| formula | symmetry | system | theory | result |
|---|---|---|---|---|
| orthorhombic rhenium manganese silicide (Re11MnSi4) | Amm2 | - | DFT (PBE) | unit-cell parameter a 14.80 Å; b 2.874 Å; length of lattice vector c 10.63 Å |
| orthorhombic tantalum(V) oxide | Pmmn | biaxially strained by +1.5% in the (010) plane | CHGNet 0.3.0 (machine-learned potential) | ΔE vs. the undeformed cell 5.233 meV/atom; half-trace of the in-plane stress tensor (compression negative) 3.635 GPa |
| monoclinic magnesium zinc oxide (MgZn2O3) | Cm | - | DFT (PBEsol) | shortest Zn–neighbor distance in the first coordination shell 1.966 Å; first-shell Zn bond distance (max.) 1.989 Å |
| tetragonal V2CP | P4/mmm | - | DFT (PBE) | density of states within about 0.2 eV of the Fermi energy 0.799 states/eV per atom; average v_F 3.987 10⁵ m/s |